According to LAK on r2SCAN geometries, an In atom (neighbours O at 2.04, 2.06, 2.07 and 2.07 Å; nearest metal In at 3.42 Å; 2.53 Å from the defect) at an O vacancy (charge +1; the missing O was bonded to 2 In and 1 Ga; nearest metals Ga at 1.8 Å, In at 2.5 Å, In at 2.6 Å, Ga at 2.9 Å and In at 3.6 Å) in amorphous oxide of In and Ga in the atomic ratio 3:1 (remark: a learned potential made the glass; it may ionize in a larger cell; this form is never the stable one in HSE06) has a l = 0 component of the spin population in the atom's PAW augmentation sphere of 0.002 electrons, a p-orbital spin population in the atom's PAW sphere of 0.001 electrons and a local d spin magnetization in the PAW sphere of 0.005 electrons.
According to HSE06 on r2SCAN geometries, a Ga atom (neighbours O at 1.88, 1.93, 1.93 and 2.07 Å; nearest metal Zn at 2.81 Å; 1.76 Å from the defect) at an O vacancy (charge +1; the missing O was bonded to 2 Ga and 1 Zn; nearest metals Ga at 1.5 Å, Ga at 1.8 Å, Zn at 2.0 Å, In at 3.2 Å and Zn at 3.2 Å) in In-Ga-Zn oxide (amorphous, 1:1:2 metal atomic ratio) (remark: a learned potential made the glass; the structure isn't a minimum in HSE06; this form is never the stable one in HSE06) has a l = 0 component of the spin population in the atom's PAW augmentation sphere of 0.023 electrons, a p-orbital spin population in the atom's PAW sphere of 0.050 electrons and a local d spin magnetization in the PAW sphere of 0.016 electrons.
According to r²SCAN, an O atom (neighbours Zn at 1.94 Å (which has 4 O), Zn at 1.94 Å (4 O), Zn at 2.02 Å (4 O), In at 2.22 Å (4 O); 2.97 Å from the defect) at an O vacancy (charge +1; the missing O was bonded to 1 In and 3 Zn; nearest metals In at 1.8 Å, Zn at 2.2 Å, Zn at 2.4 Å, Zn at 2.5 Å and Ga at 3.5 Å) in amorphous InGaZnO<sub>4</sub> generated with a cooling rate of 270 K/ps (remark: a learned potential made the glass; it may ionize in a larger cell; this form is never the stable one in HSE06) has a l = 0 component of the spin population in the atom's PAW augmentation sphere of 0.010 electrons and a p-orbital spin population in the atom's PAW sphere of 0.084 electrons.
At the HSE06 on r2SCAN geometries level, a Ga atom (neighbours O at 1.84, 1.85, 1.86 and 1.89 Å; nearest metal Ga at 3.28 Å; 3.02 Å from the defect) at interstitial H (charge 0; as unbonded H; nearest metals Ga at 2.2 Å, Ga at 2.9 Å, Ga at 3.0 Å, Ga at 3.1 Å and Ga at 3.1 Å) in amorphous In-Ga oxide (In:Ga = 1:5) (remark: a learned potential made the glass; this form is never the stable one in HSE06) shows a l = 0 component of the spin population in the atom's PAW augmentation sphere of -0.001 electrons, a p-orbital spin population in the atom's PAW sphere of -0.001 electrons and a local d spin magnetization in the PAW sphere of 0.000 electrons.
At the HSE06 on r2SCAN geometries level, an In atom (neighbours O at 2.06, 2.10, 2.20, 2.20, 2.45 and 2.48 Å; nearest metal Ga at 3.01 Å; 5.13 Å from the defect) at an O vacancy (charge +1; the missing O was bonded to 1 In and 2 Ga; nearest metals Ga at 1.8 Å, In at 2.3 Å, Ga at 2.6 Å, Ga at 3.4 Å and Ga at 3.8 Å) in amorphous In-Ga-Zn oxide (In:Ga:Zn = 2:3:1) (remark: a learned potential made the glass; this form is never the stable one in HSE06) shows a l = 0 component of the spin population in the atom's PAW augmentation sphere of 0.002 electrons, a p-orbital spin population in the atom's PAW sphere of 0.001 electrons and a local d spin magnetization in the PAW sphere of 0.001 electrons.
At the r²SCAN level, an In atom (neighbours O at 2.06, 2.10, 2.11 and 2.12 Å; H at 2.41 Å; nearest metal In at 3.48 Å; 2.41 Å from the defect) at an O vacancy holding two H (charge +1; as two H on metals; the missing O was bonded to 3 In; nearest metals In at 2.1 Å, In at 2.1 Å, In at 2.2 Å, Zn at 3.3 Å and Zn at 3.4 Å) in amorphous oxide of In and Zn in the atomic ratio 5:1 (remark: a learned potential made the glass; the structure isn't a minimum in HSE06; this form is never the stable one in HSE06) shows a l = 0 component of the spin population in the atom's PAW augmentation sphere of -0.004 electrons, a p-orbital spin population in the atom's PAW sphere of -0.001 electrons and a local d spin magnetization in the PAW sphere of 0.005 electrons.
At the HSE06 on r2SCAN geometries level, an O atom (neighbours In at 2.02 Å (which has 4 O), Zn at 2.03 Å (4 O), Zn at 2.03 Å (4 O), Zn at 2.35 Å (4 O); 2.79 Å from the defect) at an O vacancy (charge +1; the missing O was bonded to 1 In and 3 Zn; nearest metals Zn at 1.9 Å, Zn at 1.9 Å, Zn at 2.5 Å, In at 2.6 Å and In at 3.3 Å) in amorphous oxide of In and Zn in the atomic ratio 1:3 (remark: a learned potential made the glass; it may ionize in a larger cell; this form is never the stable one in HSE06) shows a l = 0 component of the spin population in the atom's PAW augmentation sphere of 0.008 electrons and a p-orbital spin population in the atom's PAW sphere of 0.035 electrons.
At the LAK on r2SCAN geometries level, an In atom (neighbours O at 2.07, 2.13, 2.23, 2.25, 2.26 and 2.27 Å; nearest metal Ga at 3.06 Å; 4.51 Å from the defect) at an O vacancy (charge +1; the missing O was bonded to 1 Ga and 3 Zn; nearest metals Ga at 1.8 Å, Zn at 1.9 Å, Zn at 2.1 Å, Zn at 2.6 Å and Ga at 3.1 Å) in In-Ga-Zn oxide (amorphous, 1:3:6 metal atomic ratio) (remark: a learned potential made the glass; this form is never the stable one in HSE06) shows a l = 0 component of the spin population in the atom's PAW augmentation sphere of 0.003 electrons, a p-orbital spin population in the atom's PAW sphere of 0.003 electrons and a local d spin magnetization in the PAW sphere of 0.001 electrons.
At the HSE06 on r2SCAN geometries level, an O atom (neighbours Ga at 1.80 Å (which has 3 O), Ga at 1.85 Å (5 O), Zn at 2.07 Å (5 O); 3.24 Å from the defect) at an O vacancy holding one H (charge 0; as H on metal; the missing O was bonded to 3 Ga; nearest metals Ga at 1.5 Å, Ga at 1.8 Å, Ga at 2.1 Å, Ga at 3.2 Å and Ga at 3.7 Å) in amorphous Ga-Zn oxide (Ga:Zn = 5:1) (remark: a learned potential made the glass; this form is never the stable one in HSE06) shows a l = 0 component of the spin population in the atom's PAW augmentation sphere of 0.003 electrons and a p-orbital spin population in the atom's PAW sphere of 0.050 electrons.
According to LAK on r2SCAN geometries, a Zn atom (neighbours O at 1.89, 1.92 and 1.95 Å; nearest metal Zn at 2.77 Å; 1.81 Å from the defect) at an O vacancy (charge +1; the missing O was bonded to 1 In, 1 Ga and 2 Zn; nearest metals Zn at 1.8 Å, Zn at 1.8 Å, In at 2.6 Å, Ga at 2.9 Å and Zn at 3.5 Å) in amorphous In-Ga-Zn oxide (In:Ga:Zn = 5:1:6) (remark: a learned potential made the glass; it may ionize in a larger cell; this form is never the stable one in HSE06) has a l = 0 component of the spin population in the atom's PAW augmentation sphere of 0.039 electrons, a p-orbital spin population in the atom's PAW sphere of 0.048 electrons and a local d spin magnetization in the PAW sphere of 0.007 electrons.
According to r²SCAN, an O atom (neighbours Ga at 2.01 Å (which has 4 O), In at 2.08 Å (5 O), In at 2.22 Å (6 O), In at 2.31 Å (6 O); 3.12 Å from the defect) at an O vacancy (charge +1; the missing O was bonded to 2 In and 1 Ga; nearest metals Ga at 1.9 Å, In at 2.0 Å, In at 2.7 Å, In at 3.3 Å and In at 3.5 Å) in amorphous In-Ga oxide (In:Ga = 2:1) (remark: a learned potential made the glass; it may ionize in a larger cell; this form is never the stable one in HSE06) has a l = 0 component of the spin population in the atom's PAW augmentation sphere of 0.005 electrons and a p-orbital spin population in the atom's PAW sphere of 0.047 electrons.
According to r²SCAN, an O atom (neighbours Ga at 1.86 Å (which has 3 O), In at 2.05 Å (6 O), In at 2.26 Å (6 O); 3.06 Å from the defect) at an O vacancy holding two H (charge +1; as H2; the missing O was bonded to 2 In, 1 Ga and 1 Zn; nearest metals Ga at 2.0 Å, Zn at 2.6 Å, In at 2.8 Å, In at 3.1 Å and In at 3.6 Å) in amorphous In-Ga-Zn oxide (In:Ga:Zn = 3:2:1) (remark: a learned potential made the glass; it may ionize in a larger cell; this form is never the stable one in HSE06) has a l = 0 component of the spin population in the atom's PAW augmentation sphere of 0.008 electrons and a p-orbital spin population in the atom's PAW sphere of 0.044 electrons.
According to LAK on r2SCAN geometries, a Zn atom (neighbours O at 1.91, 1.95, 2.05 and 2.07 Å; nearest metal Ga at 3.08 Å; 4.02 Å from the defect) at interstitial H (charge 0; as H on metal; nearest metals Zn at 1.7 Å, Zn at 2.8 Å, Ga at 3.2 Å, Ga at 3.3 Å and Ga at 3.4 Å) in amorphous oxide of Ga and Zn in the atomic ratio 2:1 (remark: a learned potential made the glass; this form is never the stable one in HSE06) has a l = 0 component of the spin population in the atom's PAW augmentation sphere of 0.000 electrons, a p-orbital spin population in the atom's PAW sphere of 0.001 electrons and a local d spin magnetization in the PAW sphere of 0.008 electrons.
According to HSE06 on r2SCAN geometries, an In atom (neighbours O at 2.08, 2.10, 2.13 and 2.20 Å; nearest metal Ga at 3.16 Å; 2.15 Å from the defect) at an O vacancy (charge +1; the missing O was bonded to 1 In and 2 Ga; nearest metals Ga at 1.7 Å, In at 2.1 Å, Ga at 2.5 Å, In at 3.1 Å and Ga at 3.6 Å) in amorphous oxide of In and Ga in the atomic ratio 1:2 (remark: a learned potential made the glass; this form is never the stable one in HSE06) has a l = 0 component of the spin population in the atom's PAW augmentation sphere of 0.053 electrons, a p-orbital spin population in the atom's PAW sphere of 0.044 electrons and a local d spin magnetization in the PAW sphere of 0.010 electrons.
According to r²SCAN, an O atom (neighbours Ga at 1.88 Å (which has 5 O), Ga at 1.91 Å (6 O), Ga at 1.94 Å (4 O); 2.69 Å from the defect) at an O vacancy (charge +1; the missing O was bonded to 3 Ga; nearest metals Ga at 1.7 Å, Ga at 1.7 Å, Ga at 2.5 Å, Ga at 3.1 Å and Ga at 3.1 Å) in am-Ga<sub>2</sub>O<sub>3</sub> (remark: a learned potential made the glass; this form is never the stable one in HSE06) has a l = 0 component of the spin population in the atom's PAW augmentation sphere of 0.012 electrons and a p-orbital spin population in the atom's PAW sphere of 0.091 electrons.
At the HSE06 on r2SCAN geometries level, an In atom (neighbours O at 2.10, 2.24, 2.26, 2.27, 2.31 and 2.35 Å; nearest metal Ga at 3.10 Å; 4.53 Å from the defect) at an O vacancy (charge +1; the missing O was bonded to 2 In and 1 Ga; nearest metals In at 2.0 Å, In at 2.1 Å, Ga at 2.8 Å, Zn at 3.7 Å and Ga at 3.8 Å) in In-Ga-Zn oxide (amorphous, 2:1:1 metal atomic ratio) (remark: a learned potential made the glass; this form is never the stable one in HSE06) shows a l = 0 component of the spin population in the atom's PAW augmentation sphere of 0.001 electrons, a p-orbital spin population in the atom's PAW sphere of 0.000 electrons and a local d spin magnetization in the PAW sphere of 0.000 electrons.
At the LAK on r2SCAN geometries level, an O atom (neighbours Ga at 1.84 Å (which has 4 O), In at 2.12 Å (5 O), In at 2.30 Å (5 O); 2.86 Å from the defect) at an O vacancy (charge +1; the missing O was bonded to 2 In, 1 Ga and 1 Zn; nearest metals In at 1.7 Å, Ga at 1.8 Å, Zn at 2.6 Å, In at 2.6 Å and Ga at 3.7 Å) in In-Ga-Zn oxide (amorphous, 1:3:2 metal atomic ratio) (remark: a learned potential made the glass; this form is never the stable one in HSE06) shows a l = 0 component of the spin population in the atom's PAW augmentation sphere of 0.004 electrons and a p-orbital spin population in the atom's PAW sphere of 0.057 electrons.
According to HSE06 on r2SCAN geometries, an O atom (neighbours Ga at 1.81 Å (which has 3 O), Zn at 2.00 Å (5 O), Ga at 2.06 Å (5 O); 3.2 Å from the defect) at an O vacancy holding one H (charge 0; as H on metal; the missing O was bonded to 3 Ga; nearest metals Ga at 1.8 Å, Ga at 2.0 Å, Ga at 2.3 Å, In at 2.9 Å and Zn at 3.1 Å) in In-Ga-Zn oxide (amorphous, 1:4:1 metal atomic ratio) (remark: a learned potential made the glass; the structure isn't a minimum in HSE06; this form is never the stable one in HSE06) has a l = 0 component of the spin population in the atom's PAW augmentation sphere of 0.007 electrons and a p-orbital spin population in the atom's PAW sphere of 0.091 electrons.
At the HSE06 on r2SCAN geometries level, a Ga atom (neighbours O at 1.83, 1.84 and 1.92 Å; nearest metal Ga at 3.22 Å; 1.9 Å from the defect) with the most spin in its sphere at an O vacancy (charge +1; the missing O was bonded to 3 Ga; nearest metals Ga at 1.9 Å, Ga at 2.2 Å, Ga at 2.2 Å, Ga at 3.3 Å and In at 3.3 Å) in amorphous oxide of In and Ga in the atomic ratio 1:1 (remark: a learned potential made the glass; it may ionize in a larger cell; this form is never the stable one in HSE06) shows a l = 0 component of the spin population in the atom's PAW augmentation sphere of 0.099 electrons, a p-orbital spin population in the atom's PAW sphere of 0.086 electrons and a local d spin magnetization in the PAW sphere of 0.010 electrons.
At the HSE06 on r2SCAN geometries level, an In atom (neighbours O at 2.07, 2.08, 2.14, 2.27 and 2.29 Å; nearest metal Ga at 3.00 Å; 5.42 Å from the defect) at an O vacancy (charge +1; the missing O was bonded to 2 In, 1 Ga and 1 Zn; nearest metals Ga at 1.8 Å, Zn at 1.9 Å, In at 2.7 Å, In at 2.8 Å and Zn at 3.3 Å) in In-Ga-Zn oxide (amorphous, 2:1:2 metal atomic ratio) (remark: a learned potential made the glass; this form is never the stable one in HSE06) shows a l = 0 component of the spin population in the atom's PAW augmentation sphere of 0.001 electrons, a p-orbital spin population in the atom's PAW sphere of 0.000 electrons and a local d spin magnetization in the PAW sphere of 0.000 electrons.
At the LAK on r2SCAN geometries level, a Ga atom (neighbours O at 1.83, 1.84, 1.85 and 1.89 Å; nearest metal Zn at 3.00 Å; 3.2 Å from the defect) at interstitial H (charge 0; as H on metal; nearest metals Zn at 1.7 Å, Zn at 1.8 Å, Ga at 3.2 Å, Ga at 3.3 Å and Ga at 3.3 Å) in amorphous Ga-Zn oxide (Ga:Zn = 1:1) (remark: a learned potential made the glass; the structure isn't a minimum in HSE06; this form is never the stable one in HSE06) shows a l = 0 component of the spin population in the atom's PAW augmentation sphere of -0.002 electrons, a p-orbital spin population in the atom's PAW sphere of -0.002 electrons and a local d spin magnetization in the PAW sphere of 0.002 electrons.
According to r²SCAN, an O atom (neighbours Zn at 1.96 Å (which has 4 O), In at 2.04 Å (5 O), In at 2.14 Å (5 O); 3.66 Å from the defect) at an O vacancy holding two H (charge +1; as two H on metals; the missing O was bonded to 2 In and 1 Zn; nearest metals Zn at 1.8 Å, In at 2.1 Å, In at 2.2 Å, In at 3.2 Å and In at 3.4 Å) in amorphous oxide of In and Zn in the atomic ratio 1:1 (remark: a learned potential made the glass; the structure isn't a minimum in HSE06; this form is never the stable one in HSE06) has a l = 0 component of the spin population in the atom's PAW augmentation sphere of 0.001 electrons and a p-orbital spin population in the atom's PAW sphere of 0.053 electrons.
According to LAK on r2SCAN geometries, a Zn atom (neighbours O at 1.93, 1.95, 2.01 and 2.19 Å; nearest metal Zn at 2.70 Å; 2.62 Å from the defect) at interstitial H (charge 0; as H on metal; nearest metals Zn at 1.8 Å, Zn at 2.0 Å, In at 2.4 Å, Zn at 2.6 Å and In at 3.0 Å) in amorphous In-Ga-Zn oxide (In:Ga:Zn = 1:1:4) (remark: a learned potential made the glass; the structure isn't a minimum in HSE06; this form is never the stable one in HSE06) has a l = 0 component of the spin population in the atom's PAW augmentation sphere of -0.003 electrons, a p-orbital spin population in the atom's PAW sphere of -0.003 electrons and a local d spin magnetization in the PAW sphere of 0.002 electrons.
At the r²SCAN level, a Zn atom (neighbours O at 1.90 and 1.93 Å; nearest metal Zn at 2.69 Å; 2.02 Å from the defect) at an O vacancy (charge +1; the missing O was bonded to 1 In and 4 Zn; nearest metals Zn at 2.0 Å, Zn at 2.0 Å, Zn at 2.0 Å, In at 2.5 Å and Zn at 2.7 Å) in amorphous oxide of In and Zn in the atomic ratio 1:5 (remark: a learned potential made the glass; it may ionize in a larger cell; this form is never the stable one in HSE06) shows a l = 0 component of the spin population in the atom's PAW augmentation sphere of 0.028 electrons, a p-orbital spin population in the atom's PAW sphere of 0.027 electrons and a local d spin magnetization in the PAW sphere of 0.011 electrons.